At the DFT-LDA level, Ca2MgS3 (No. 71) shows a computed lowest direct bandgap of 2.942 eV.
At the HSE06 hybrid DFT level, ordered In0.5Ga0.5S (No. 11) (biaxial ε∥ = +0.8%, (010) plane) shows a computed lowest direct bandgap of 2.025 eV, a strain energy of 0.356 meV per atom and an average in-plane normal stress (+ tensile, − compressive) of 0.235 GPa.